Calculated properties

DFT (PBEsol) predicts that Na8SeO3 [Pm-3m] has an average electronic part of the relative permittivity of 3.666, a mean long-wavelength refractive index of 1.915 and an extraordinary minus ordinary refractive index of 0.000.
DFT (r2SCAN) predicts that Na2SrOsO6 [Fm-3m] (remark: doubtful) has an average electronic part of the relative permittivity of 4.088 and a mean long-wavelength refractive index of 2.022.